Compound & System & Functional & Carbon–hydrogen bond length [angstrom] & Bond length d(C-C) [angstrom] & Carbon–lanthanum bond length [angstrom] & Height h above the top non-H atom of the adsorbate-free slab [angstrom] \\
\hline
α-cristobalite SiO2(101) with 4.9 single silanols per nm² & C atom (bonded to H, 2 C and La; one of 15 alike) of intact adsorbed LaCp3, coverage 0.61 per nm² & r2SCAN+rVV10 & 1.08 & 1.41 & 2.87 & 3.5 \\